Computed values

Within PBEsol, Ni4ScSb2 [#136] is found to have a shear modulus G of 46 GPa and an elastic modulus of 125 GPa.
La2NaSb3O11 [#201] was studied in r2SCAN, where its ρ equals 6.35 g/cm3, its energy relative to competing phases equals 53 meV per atom and its cohesive energy equals 5.11 eV atom⁻¹.
BaLaAlTiO6 [P4/nmm] was studied in r2SCAN, where its magnetic moment equals 0.00 μ_B/atom.
Bi4AlGe4O14(AsO4) [P-1] was studied in HSE06, where its magnetic moment equals 0.00 μ_B/atom.
dicobalt germanide [#63] was studied in r2SCAN, where its V/N equals 11.7 Å³/atom.
RhIr2 [P-3m1] was studied in r2SCAN, where its heat of formation equals -0.02 eV atom⁻¹.
Within r2SCAN+U, CsCu3Co4Mn2O12 [C2/m] (remark: the magnetic order is undecided) is found to have a max. atomic moment of 2.66 μB, a saturation magnetization of 0.26 T and a ferromagnetic stabilization energy relative to the lowest competing magnetic order of 0.0 meV per magnetic atom.
Within r2SCAN, BeZn7TeSe7 [#160] is found to have a shear modulus G of 31 GPa and an elastic modulus of 80 GPa.